Computed values

Compound & Symmetry & Method & Calculated E$_{g}$ [eV] \\
\hline
BaCuAs & P6$_{3}$/mmc & HSE06 & 0.16 \\